| compound | symmetry | case | theory | remark | result |
|---|---|---|---|---|---|
| InGaAlAs3 | C2221 | - | r2SCAN | - | length of lattice vector a 5.832 angstrom; cell length b 17.37 angstrom; c-axis length 5.816 angstrom; ρ 4.920 g/cm^3; mean NN distance 2.488 angstrom |
| Al3B2As5 | Imm2 | under biaxial strain of -1.5% in the (100) plane | HSE06 | - | calculated Eg (direct) 1.434 eV; total energy per atom referenced to zero strain 6.292 meV atom⁻¹; direction-averaged in-plane stress σip (positive for tension) -3.622 GPa |
| NaCdClBr2 | P21/m | - | ωB97X | - | calculated Eg (direct) 9.080 eV |
| Cu2GaBS4 | I-4 | - | MGGAC | - | electron effective mass 0.60 m₀ |
| B5As2P3 | R3m | - | PBEsol | - | electron effective mass 0.32 m₀ |
| BaMgCu2 | R-3m | - | PBEsol | - | bulk elastic modulus 40 GPa |
| Cd4SeO3 | P-43m | - | LAK | - | atomic volume 19.8 A^3/atom |
| LiKMoSe4 | I-4 | - | r²SCAN+rVV10 | doubtful | hole effective mass mh* harmonically averaged over directions 3.244 m₀ |
| YAsO2F2 | P-4m2 | - | r2SCAN | - | calculated Eg (direct) 2.662 eV |
| In2Ni2BiSb | P-4m2 | - | PET-OMat-S (machine-learned potential) | - | maximum phonon frequency at Γ (simulation cell) 169.7 cm-1; mixing enthalpy with respect to F-43m InNiSb and F-43m InNiBi 4.486 meV atom⁻¹ |
| MgHg2Zn3Te6 | P3m1 | -3.6% uniaxial deformation along [0001] | DD-RSH-CAM | - | calculated Eg (direct) 1.479 eV |
| GaAsSiS | P3m1 | - | PBEsol on HSE06 bands + SOC | - | isotropically averaged electron mobility μe at 300 K 65.83 cm²/Vs; 300 K electron mobility parallel to the basal plane 55.35 cm²/Vs; c-axis component of the electron mobility tensor at 300 K 86.81 cm²/Vs; hole mobility μh at 300 K (averaged over directions) 156.1 cm²/Vs; basal-plane hole mobility at 300 K 52.87 cm²/Vs; c-axis hole mobility at 300 K 362.5 cm²/Vs |
| Au2HgCl2Br2 | C2 | on the lattice of Ag2HgCl2Br2 | LDA | - | calculated Eg (direct) 1.469 eV |
| K2Ca2BiAs | P4mm | - | r2SCAN | - | atomic volume 37.0 A^3/atom |
| CsHO | Cmc21 | under biaxial strain of -1.5% in the (001) plane | r²SCAN+D3(BJ) | without LO-TO splitting | highest Γ-point phonon frequency 3595 cm-1 |
| ordered Al0.8Ga0.2N | Immm | under biaxial strain of -3.6% in the (001) plane | PBEsol | - | static relative permittivity 18.8 |